Calculated properties

When Bi2Sb2S3Se3 (R3m) is calculated with revPBE+D3, the electron band mass is 0.20 m_e.